First-principles data

r²SCAN gives RhSiSr3 (Amm2) a density of 3.96 g/cm³ and a cohesive energy of 3.51 eV/atom.
r²SCAN gives B2BeOs4ReW2 (P4/mbm) a density of 18.44 g/cm³, an energy above competing phases of 50 meV/atom, a cohesive energy of 7.41 eV/atom and a states at Fermi level of 0.46 per eV per atom.